| Crystal | System | Method | Remark | Result |
|---|---|---|---|---|
| amorphous indium gallium zinc oxide with an atomic ratio of In:Ga:Zn = 10:1:1 | O atom (bonded to 2 In and 1 Ga; 1.91 Å from the defect) at interstitial H (charge +1; as a hydroxyl; nearest metals In at 2.5 Å, In at 2.7 Å, Ga at 2.7 Å, In at 2.8 Å and In at 2.9 Å) | LAK on r2SCAN geometries | such values missed their lab check; a learned potential made the glass; includes a lasting rearrangement of the glass | nuclear quadrupole coupling constant C_Q of ¹⁷O 4.58 MHz |
| amorphous indium gallium zinc oxide with an atomic ratio of In:Ga:Zn = 2:2:1 | Zn atom (bonded to 4 O; 3.17 Å from the defect) at interstitial H (charge -1; as H on metal; nearest metals Ga at 1.7 Å, Zn at 1.8 Å, Zn at 2.7 Å, Ga at 3.0 Å and Ga at 3.1 Å) | r2SCAN | such values missed their lab check; a learned potential made the glass; usually not the lowest form at this charge | ⁶⁷Zn quadrupole coupling constant (C_Q) -19.2 MHz; EFG tensor asymmetry 0.73 |